Crystal & Space group & Theory & Bulk elastic modulus [GPa] \\
\hline
manganese selenide & P6_3/mmc & r2SCAN & 67 \\
TiWSi4 & F222 & PET-MAD-S 1.6 (machine-learned potential) & 172 \\
LaMg4Si3 & P4/mmm & PET-OMAD-S (machine-learned potential) & 60 \\
TiNi2Al & Fm-3m & RPBE & 152 \\